CaNb<sub>2</sub>O<sub>11</sub>P<sub>2</sub> in C2/c
functional: r²SCAN
n(Nb 4d) per atom summed over filled states: 2.5
centroid of the occupied Nb 4d PDOS (E<sub>VBM</sub> = 0): -3.94 eV
n(P 3p) per atom summed over filled states: 1.0
centroid of the occupied P 3p PDOS (E<sub>VBM</sub> = 0): -4.96 eV
n(O 2p) per atom summed over filled states: 5.0
centroid of the occupied O 2p PDOS (E<sub>VBM</sub> = 0): -2.58 eV

AsPtS in P2<sub>1</sub>3
functional: r²SCAN
n(Pt 5d) per atom summed over filled states: 8.7
Pt 5d-band center vs. E<sub>F</sub> (occupied states): -4.37 eV
n(As 4s) per atom summed over filled states: 1.8
As 4s-band center vs. E<sub>F</sub> (occupied states): -11.80 eV
n(As 4p) per atom summed over filled states: 3.1
As 4p-band center vs. E<sub>F</sub> (occupied states): -5.06 eV

C<sub>16</sub>H<sub>8</sub>Cl<sub>2</sub>CuN<sub>2</sub>O<sub>4</sub> in P2<sub>1</sub>
functional: r2SCAN+rVV10
n(N 2p) per atom summed over filled states: 3.4
centroid of the occupied N 2p PDOS (E<sub>VBM</sub> = 0): -5.52 eV
n(H 1s) per atom summed over filled states: 0.6
centroid of the occupied H 1s PDOS (E<sub>VBM</sub> = 0): -6.42 eV
n(Cu 3d) per atom summed over filled states: 9.2
centroid of the occupied Cu 3d PDOS (E<sub>VBM</sub> = 0): -2.92 eV

RhSnY in Pnma
functional: r²SCAN
n(Y 4d) per atom summed over filled states: 2.0
Y 4d-band center vs. E<sub>F</sub> (occupied states): -2.33 eV
n(Rh 4d) per atom summed over filled states: 8.4
Rh 4d-band center vs. E<sub>F</sub> (occupied states): -2.50 eV
n(Sn 5s) per atom summed over filled states: 1.3
Sn 5s-band center vs. E<sub>F</sub> (occupied states): -8.08 eV

C<sub>4</sub>H<sub>8</sub>CuO<sub>6</sub> in P-1
functional: r2SCAN+rVV10
n(O 2p) per atom summed over filled states: 4.8
centroid of the occupied O 2p PDOS (E<sub>VBM</sub> = 0): -4.20 eV

Sr2Pd3Sb in R-3m
functional: r²SCAN
n(Pd 4d) per atom summed over filled states: 9.5
Pd 4d-band center vs. E<sub>F</sub> (occupied states): -3.02 eV
n(Sb 5s) per atom summed over filled states: 1.7
Sb 5s-band center vs. E<sub>F</sub> (occupied states): -10.05 eV
n(Sb 5p) per atom summed over filled states: 3.9
Sb 5p-band center vs. E<sub>F</sub> (occupied states): -3.65 eV

Sc6SnBi2Te3 in C2/m
functional: r2SCAN+rVV10
n(Te 5p) per atom summed over filled states: 4.7
Te 5p-band center vs. E<sub>F</sub> (occupied states): -4.35 eV

Ga<sub>3</sub>Sc<sub>5</sub> in P6<sub>3</sub>/mcm
functional: r²SCAN
n(Sc 3d) per atom summed over filled states: 1.7
Sc 3d-band center vs. E<sub>F</sub> (occupied states): -1.08 eV
n(Ga 4s) per atom summed over filled states: 1.3
Ga 4s-band center vs. E<sub>F</sub> (occupied states): -6.04 eV
n(Ga 4p) per atom summed over filled states: 2.8
Ga 4p-band center vs. E<sub>F</sub> (occupied states): -1.50 eV

BaCaCu10 in Pmmm
functional: r²SCAN
n(Ba 5p) per atom summed over filled states: 6.0
Ba 5p-band center vs. E<sub>F</sub> (occupied states): -13.56 eV
n(Cu 3d) per atom summed over filled states: 9.8
Cu 3d-band center vs. E<sub>F</sub> (occupied states): -3.10 eV

Al<sub>2</sub>Cu<sub>2</sub>Zr in I4/mmm
functional: r²SCAN
n(Zr 4d) per atom summed over filled states: 3.0
Zr 4d-band center vs. E<sub>F</sub> (occupied states): -1.85 eV
n(Cu 3d) per atom summed over filled states: 9.7
Cu 3d-band center vs. E<sub>F</sub> (occupied states): -3.69 eV
n(Al 3p) per atom summed over filled states: 2.6
Al 3p-band center vs. E<sub>F</sub> (occupied states): -3.42 eV

GeLaS<sub>3</sub> in Pna2<sub>1</sub>
functional: r²SCAN
n(S 3p) per atom summed over filled states: 4.6
S 3p-band center vs. E<sub>F</sub> (occupied states): -3.14 eV

CsCl-type SmCd in Pm-3m
functional: r²SCAN
n(Sm 5d) per atom summed over filled states: 2.6
Sm 5d-band center vs. E<sub>F</sub> (occupied states): -1.44 eV
n(Cd 4d) per atom summed over filled states: 9.9
Cd 4d-band center vs. E<sub>F</sub> (occupied states): -8.91 eV

Lu-123 (Ba<sub>2</sub>Cu<sub>3</sub>LuO<sub>7</sub>)
functional: r²SCAN
n(Cu 3d) per atom summed over filled states: 9.2
Cu 3d-band center vs. E<sub>F</sub> (occupied states): -2.82 eV
n(O 2p) per atom summed over filled states: 5.2
O 2p-band center vs. E<sub>F</sub> (occupied states): -2.81 eV

intermetallic Sr$_2$RhPdZn in Imm2
functional: r²SCAN
n(Rh 4d) per atom summed over filled states: 9.0
Rh 4d-band center vs. E<sub>F</sub> (occupied states): -1.71 eV
n(Pd 4d) per atom summed over filled states: 9.6
Pd 4d-band center vs. E<sub>F</sub> (occupied states): -2.89 eV
n(Zn 3d) per atom summed over filled states: 10
Zn 3d-band center vs. E<sub>F</sub> (occupied states): -7.17 eV

C<sub>11</sub>H<sub>14</sub>N<sub>4</sub> in P-1
functional: r2SCAN+rVV10
n(C 2p) per atom summed over filled states: 2.8
centroid of the occupied C 2p PDOS (E<sub>VBM</sub> = 0): -5.23 eV
n(H 1s) per atom summed over filled states: 0.6
centroid of the occupied H 1s PDOS (E<sub>VBM</sub> = 0): -5.77 eV
n(N 2p) per atom summed over filled states: 3.4
centroid of the occupied N 2p PDOS (E<sub>VBM</sub> = 0): -4.51 eV

AgBrI<sub>2</sub>Rb<sub>4</sub> in P2/m
functional: r2SCAN+rVV10
n(Rb 4p) per atom summed over filled states: 6.0
centroid of the occupied Rb 4p PDOS (E<sub>VBM</sub> = 0): -11.11 eV
n(Ag 4d) per atom summed over filled states: 10
centroid of the occupied Ag 4d PDOS (E<sub>VBM</sub> = 0): -2.85 eV
n(I 5p) per atom summed over filled states: 5.7
centroid of the occupied I 5p PDOS (E<sub>VBM</sub> = 0): -2.16 eV

IrLi<sub>4</sub>O<sub>6</sub>Sn in C2
functional: r²SCAN
n(Sn 5s) per atom summed over filled states: 0.7
centroid of the occupied Sn 5s PDOS (E<sub>VBM</sub> = 0): -7.48 eV
n(Sn 5p) per atom summed over filled states: 0.9
centroid of the occupied Sn 5p PDOS (E<sub>VBM</sub> = 0): -5.61 eV
n(Ir 5d) per atom summed over filled states: 6.7
centroid of the occupied Ir 5d PDOS (E<sub>VBM</sub> = 0): -3.39 eV

Zr12Al3Sb in Pmmm
functional: r²SCAN
n(Zr 4d) per atom summed over filled states: 3.1
Zr 4d-band center vs. E<sub>F</sub> (occupied states): -1.44 eV
n(Al 3p) per atom summed over filled states: 2.5
Al 3p-band center vs. E<sub>F</sub> (occupied states): -2.11 eV
n(Sb 5s) per atom summed over filled states: 1.5
Sb 5s-band center vs. E<sub>F</sub> (occupied states): -10.44 eV

AsAuRb<sub>2</sub>S<sub>4</sub> in P2<sub>1</sub>/m
functional: r2SCAN+rVV10
n(As 4p) per atom summed over filled states: 2.8
n(S 3p) per atom summed over filled states: 4.7
centroid of the occupied S 3p PDOS (E<sub>VBM</sub> = 0): -2.27 eV

Ir<sub>3</sub>Rh<sub>3</sub>Zr<sub>2</sub> in Pmmm
functional: r²SCAN
n(Zr 4d) per atom summed over filled states: 3.0
Zr 4d-band center vs. E<sub>F</sub> (occupied states): -3.05 eV
n(Rh 4d) per atom summed over filled states: 8.2
Rh 4d-band center vs. E<sub>F</sub> (occupied states): -2.68 eV
n(Ir 5d) per atom summed over filled states: 7.9
Ir 5d-band center vs. E<sub>F</sub> (occupied states): -2.92 eV

IrPdIn2 in Fm-3m
functional: r²SCAN
n(In 5p) per atom summed over filled states: 2.0
In 5p-band center vs. E<sub>F</sub> (occupied states): -4.39 eV

B<sub>4</sub>PuZr in P6/mmm
functional: r²SCAN
n(B 2p) per atom summed over filled states: 2.4
B 2p-band center vs. E<sub>F</sub> (occupied states): -3.67 eV

In<sub>2</sub>Pd<sub>3</sub>Ti in P4/mmm
functional: r²SCAN
n(Ti 3d) per atom summed over filled states: 2.7
Ti 3d-band center vs. E<sub>F</sub> (occupied states): -2.41 eV
n(Pd 4d) per atom summed over filled states: 9.3
Pd 4d-band center vs. E<sub>F</sub> (occupied states): -3.60 eV
n(In 5s) per atom summed over filled states: 1.0
In 5s-band center vs. E<sub>F</sub> (occupied states): -6.52 eV

Cl<sub>3</sub>HLa<sub>2</sub> in C2/m
functional: r2SCAN+rVV10
n(Cl 3p) per atom summed over filled states: 5.3
centroid of the occupied Cl 3p PDOS (E<sub>VBM</sub> = 0): -5.83 eV